Compound & Symmetry & Case & Functional & Formation energy [eV/atom] & measured \\
\hline
monoclinic nickel hafnium zirconium sulfide Ni$_{2}$HfZrS$_{6}$ & No. 12 & nonmagnetic calculation & r2SCAN+rVV10 & -1.1 & - \\
orthorhombic zirconium niobium carbide ZrNb$_{2}$C$_{2}$ & No. 71 & - & r2SCAN & -0.7 & - \\
Zr3O5(O2) & P21/m & - & r2SCAN+rVV10 & -3.3 & - \\
Sr3VSb3 & Pnma & - & r2SCAN & -0.9 & - \\
monoclinic zinc gold gallium selenide ZnAu$_{3}$GaSe$_{4}$ & No. 8 & - & r2SCAN+rVV10 & -0.3 & - \\
Ti2WO6 & P-1 & - & r2SCAN+U & -2.8 & - \\
triclinic iridium tungsten telluride Ir$_{2}$WTe$_{6}$ & No. 2 & - & r2SCAN+rVV10 & -0.2 & - \\
trigonal rubidium lithium gallium telluride RbLiGa$_{2}$Te$_{4}$ & No. 144 & - & HSE06 & -0.8 & - \\
RbLi(NO₃)₂ & P2₁ & - & r2SCAN & -1.0 & - \\
rhombohedral HfTiMn$_{3}$SiH$_{3}$ & No. 160 & - & PBEsol & -0.5 & - \\
VWN3 & P3m1 & - & r2SCAN & -0.7 & - \\
trigonal tin germanide Sn$_{7}$Ge$_{3}$ & No. 147 & - & r2SCAN & 0.1 & - \\
orthorhombic iron cobalt boride Fe$_{3}$CoB$_{3}$ & No. 62 & - & r2SCAN & -0.2 & - \\
trigonal zirconium tungsten telluride ZrWTe$_{4}$ & No. 149 & - & r2SCAN+rVV10 & -0.6 & - \\
tetragonal copper zinc iron oxide CuZn$_{3}$Fe$_{8}$O$_{16}$ & No. 115 & - & r2SCAN+U & -1.6 & - \\
Sc2CO & P63mc & - & r2SCAN & -2.0 & - \\
hexagonal PbS (lead sulphide) & No. 194 & - & r2SCAN+rVV10 & -0.6 & PbS (Fm-3m): formation enthalpy = -100.4 kJ/mol (298 K) \\
triclinic strontium niobium tungsten telluride SrNbWTe$_{5}$ & No. 2 & - & r2SCAN & -0.7 & - \\
PtO & Pmmm & - & r2SCAN & -0.4 & PtO (P42/mmc): formation enthalpy = -71.2 kJ/mol, or -0.369 eV/atom (298 K) \\
PrNiGe3 & Cmmm & - & r2SCAN & -0.6 & - \\
Y2SbTeCl & R3m & - & r2SCAN+rVV10 & -1.7 & - \\
orthorhombic magnesium aluminum vanadium oxide MgAlVO$_{4}$ & No. 74 & - & r2SCAN & -3.0 & - \\
tetragonal mercury cadmium selenide HgCdSe$_{2}$ & No. 122 & - & HSE06+D3 & -0.5 & - \\
tetragonal silver scandium indium telluride Ag$_{2}$ScInTe$_{4}$ & No. 82 & - & r2SCANh & -0.6 & - \\